Q: What does r2SCAN+rVV10 give for a free-standing (011) film of 8 cation layers cut from polar orthorhombic (Pca21) ZrO2 (polar axis c, at -1.5% biaxial strain, with 1 × (OH⁻ added on the positive face and H⁺ added on the negative face) per 37 Å² cell) (remark: the same calculation in HSE06 missed its lab check; sensitive to the arrangement of H; the k-mesh can miss a band edge)?
A: The ionisation energy (from the bulk band edge, polarization's positive face) is 7.18 eV and the ionisation energy (from the bulk band edge, polarization's negative face) is 6.29 eV.